First-principles data

r2SCAN+rVV10 predicts that a vacuum-separated HfO2 (112) slab containing 8 cation planes and constructed from the tetragonal structure (space group P42/nmc) (indexing cell 3.6 Å × 3.6 Å × 5.2 Å, H2O uptake of 3 per 36 Å² per side) (remark: not checked against measurements; it may have no barrier to the lower form; only metastable) has an E − E_ref (ref.: bulk monoclinic P21/c with isolated H2O at 0 K) of 90.2 meV per cation and a ΔE above the lowest-energy configuration found for the same film of 135 meV per cation.

r2SCAN on r2SCAN+rVV10 geometries predicts that a vacuum-separated ZrO2 (101) slab containing 5 cation planes and constructed from the tetragonal structure (space group P42/nmc) (indexing cell 3.6 Å × 3.6 Å × 5.2 Å, H2O uptake of 2 per 45 Å² per side) (remark: not checked against measurements) has an E − E_ref (ref.: bulk monoclinic P21/c with isolated H2O at 0 K) of 158.1 meV per cation and a parent bulk phase energy with the monoclinic (P21/c) bulk set to zero of 79.8 meV per cation.

r2SCAN+rVV10 predicts that a free-standing (010) film of 8 cation layers cut from polar orthorhombic (Pca21) Hf0.5Zr0.5O2 (polar axis c, Hf and Zr in alternate planes, with 2 H2O taken up on each face per 27 Å² cell) (remark: not checked against measurements) has an E − E_ref (ref.: bulk monoclinic P21/c with isolated H2O at 0 K) of 18.9 meV per cation and a parent bulk phase energy with the monoclinic (P21/c) bulk set to zero of 38.7 meV per cation.